Simulation summary

crystal & space group & case & functional & E_vac − E_VBM [eV] \\
\hline
ordered Sr0.75Ca0.25S & Cmmm & (201) facet & DFT (r2SCAN) & 4.80 \\